{"formula": "the reaction Co(CO)3(NO)* → Co(CO)3* + NO* on Co/Si-terminated CoSi(100) precovered with 20.5 Co per nm²", "case": "1.17 nm² cell", "xc": "r2SCAN+rVV10//rev-vdW-DF2", "remark": "the same calculation in rev-vdW-DF2 missed its lab check on clean surfaces' barriers; the energy of spin polarization is rev-vdW-DF2's; the slab's lower magnetic state isn't used", "energy of the transition state relative to the gas-phase reactant [eV]": -4.57}
{"formula": "Ga2O3 with an amorphous structure", "case": "O atom (bonded to 3 Ga; 3.42 Å from the defect) at interstitial H (charge +1; as a hydroxyl; nearest metals Ga at 2.5 Å, Ga at 2.5 Å, Ga at 2.6 Å, Ga at 2.8 Å and Ga at 2.8 Å)", "xc": "r2SCAN", "remark": "such values missed their lab check; a learned potential made the glass; the sign means little, as η is near 1", "quadrupole coupling C_Q of ¹⁷O [MHz]": -4.80, "field-gradient asymmetry η": 0.96}
{"formula": "cubic diamond (carbon)", "case": "pair made of substitutional Be and substitutional Be, q = +1, S = 1/2, approximate Cs symmetry", "xc": "DD-PBE0 on HSE06 geometries", "net spin on all the Be atoms [electrons]": 0.09, "net spin on all the C atoms [electrons]": 0.91}
{"formula": "amorphous InGaZnO4 with 6.9 OH groups/nm²", "case": "Si atom (in C2H7NSi; bonded to H and N, and to 2 O of the surface) of the adsorbed product of the step O-H* + O-SiH(NMe2)2* → (O)2SiH(NMe2)* + HNMe2 (earlier: SiH(NMe2)3 binds at O-H and loses NMe2 as HNMe2), at a coverage of 0.86/nm²", "xc": "r2SCAN on r2SCAN+rVV10 geometries", "remark": "one small patch, and a learned potential made the glass; the surface is metastable, as it has a lower form; the product may have lower forms", "Bader charge of Si (ground state) [e]": 3.04, "Bader charge of Si (with the core hole, counting its charge) [e]": 2.91, "adsorbate's gain of Bader electrons with the core hole (which overstates the charge transfer)": 0.45}
{"formula": "amorphous In-Zn oxide (In:Zn = 1:3)", "case": "Zn atom (bonded to 4 O; 3.81 Å from the defect) at interstitial H (charge -1; as a hydroxyl; nearest metals In at 2.6 Å, Zn at 2.7 Å, In at 2.7 Å, Zn at 2.9 Å and Zn at 2.9 Å)", "xc": "HSE06 on r2SCAN geometries", "remark": "such values missed their lab check; a learned potential made the glass; it may ionize in a larger cell; metals trap two of the electrons, and in HSE06 such forms are almost never as stable as charge +1; includes a lasting rearrangement of the glass", "quadrupole coupling C_Q of ⁶⁷Zn [MHz]": 22.0}
{"formula": "wurtzite aluminum nitride", "case": "pair made of a Ti dopant on an Al site and a Mg dopant on an Al site, q = +1, S = 1/2, approximate Cs symmetry", "xc": "PBEsol on HSE06 geometries", "net spin on all the Al atoms [electrons]": 0.02, "net spin on all the Mg atoms [electrons]": 0.02, "net spin on all the N atoms [electrons]": 0.96, "net spin on all the Ti atoms [electrons]": 0.00}
{"formula": "NH3 adsorbed on Rh(211) with an Cl precoverage of 5.6 nm⁻²", "case": "slab area 1.07 × 10⁻¹⁴ cm² per cell", "xc": "RPBE//rev-vdW-DF2", "remark": "the same calculation in rev-vdW-DF2 missed its lab check on clean surfaces", "adsorption energy (negative if bound) [eV]": -0.78, "change in adsorption energy from the clean surface (positive if weaker) [eV]": -0.07}
{"formula": "Zr(MeCp) adsorbed on Al-terminated D023-ZrAl3(110)", "xc": "optB88-vdW//rev-vdW-DF2", "remark": "the same calculation in rev-vdW-DF2 missed its lab check", "formation energy (against Zr(s), CH4(g) and H2(g)) [eV]": 3.84}
{"formula": "Zr at the Rh/TiN coincidence phase boundary with (111) planes facing each other and N-terminated TiN", "case": "1.00 nm² of interface per solute atom, surface cell ratio 16:13, relative rotation 13.9°, residual TiN strain -0.4% / -0.4%", "xc": "PBEsol", "remark": "the same calculation in r2SCAN missed its lab check; an idealized interface, with no sites tried inside the TiN", "Rice-Wang change in the work of separation per solute atom (negative if embrittling) (solute on the Rh fracture surface) [eV]": 1.49}
{"formula": "CH3CH2I(ads) → CH2CH2I(ads) + H(ads) on Ru(0001) at a C2H5 precoverage of 4.9 nm⁻²", "case": "slab area 1.02 × 10⁻¹⁴ cm² per cell", "xc": "r2SCAN+rVV10//rev-vdW-DF2", "remark": "the same calculation in rev-vdW-DF2 missed its lab check on clean surfaces' barriers; the layer has a lower arrangement that the search missed; the barrier may be too high, as the path starts above the reactants' lowest state; the search may have missed a lower arrangement of the layer; the clean surface's value is doubtful", "energy of the transition state less that on the clean surface, both relative to the gas [eV]": 1.61}
{"formula": "gaseous SnH3(SMe)", "case": "name: trihydrido(methanethiolato)tin", "xc": "binary-encounter-Bethe (BEB) theory on G0W0 levels//ωB97X-D3(BJ)", "remark": "not checked against measurements", "total electron-impact ionization cross section at 70 eV [Å²]": 12.6, "total electron-impact ionization cross section at 100 eV [Å²]": 11.7, "total electron-impact ionization cross section at 200 eV [Å²]": 8.68, "total electron-impact ionization cross section at 500 eV [Å²]": 4.82, "total electron-impact ionization cross section at 1000 eV [Å²]": 2.86}
{"formula": "Si cluster model Si(SiH3)2(OH)-H undergoing Si-H oxidation by H2SO5 in water", "case": "3 additional explicit water molecules, 1 M preassociated etchant, stepwise oxidation", "xc": "ωB97M-V/SMD//B3LYP-D4", "remark": "this method missed its lab check", "Gibbs energy barrier at 25 °C (largest rise from the reactants or any minimum reached first) [kJ/mol]": 119.4, "log10 of the Eyring rate per bond in s⁻¹ (25 °C, 1 mol/L of preassociated etchant)": -8.1}
{"formula": "zinc-blende ZnS", "case": "Ti at an interstitial site", "xc": "DD-RSH-CAM", "distance from the Ti atom to its nearest neighbour, S (charge +4) [Å]": 2.24, "distance from the Ti atom to its nearest neighbour, S (charge +3) [Å]": 2.31, "distance from the Ti atom to its nearest neighbour, S (charge +2) [Å]": 2.60, "distance from the Ti atom to its nearest neighbour, Zn (charge +1) [Å]": 2.58}
{"formula": "(110) MgF2", "case": "ligand transfer F* + HCOOH → HCOO* + HF, which hands HCOO to a top Mg atom (originally bonded to 5 F), periodic surface cell, 1.58 nm² in area", "xc": "r2SCAN+rVV10", "Bader charge of the reacting Mg atom at the transition state [e]": 1.79, "Bader charge of the reacting F atom at the transition state [e]": -0.88, "Bader charge of the reacting H atom at the transition state [e]": 0.68}
{"formula": "rhombohedral LaAlO3", "sg": "R-3c", "case": "Hf on Al's site next to Mg on Al's site, charge 0, atom: Mg with 6 O at 1.95 to 2.01 Å, part of the defect", "xc": "PBEsol ΔSCF on r2SCAN geometries", "remark": "such values missed their lab check, which had only other elements; the frozen core may make Mg's shifts 10 to 20% too large", "core-level Mg 2p binding-energy shift (relative to Mg on Al's site at charge -1) [eV]": 0.03}
{"formula": "Ni3Si (trinickel silicide)", "sg": "Pm-3m", "case": "S trapped at a vacancy of Si, S coordinated by 12 Ni, vacancy formation energy included, S referenced to S2 gas and removed Si to elemental Si", "xc": "r2SCAN", "remark": "not checked against measurements", "solution energy (without zero-point energy) [eV]": 1.86, "solution energy (with zero-point energy) [eV]": 1.86}